Simulation summary

clean monoclinic ZrO2(-111) substrate after C2H6 adsorption, intact molecule, surface coverage 0.75 nm^-2 by ωB97M-V//r²SCAN+rVV10 => adsorption energy (negative if bound) -0.44 eV